optPBE-vdW gives Zr2AuNiCu2In2 (P-4m2, #115) a theoretical band gap of 0.00 eV.
LAK gives Mg6SnO8 (Fm-3m, #225) ((001) biaxial strain, ε = -0.75%) a CBM effective mass of 0.36 m_0.
DFT (r2SCAN) gives AlTi2BiO6 (I4mm, #107) a density of states within about 0.2 eV of the Fermi energy of 0.222 states/eV per atom, a spin polarization near the Fermi level of 79.51 % and a maximum site-projected spin moment of 0.835 Bohr magnetons.
DFT (PBEsol) gives Sr2CaMgCu4Sb4 (C2/m, #12) ((001) biaxial strain, ε = -1%) a density of states within about 0.4 eV of the Fermi energy of 0.117 states/eV per atom, an energy difference ΔE with respect to the unstrained lattice of 1.472 meV per atom and a direction-averaged in-plane stress σ_ip (positive for tension) of -1.051 GPa.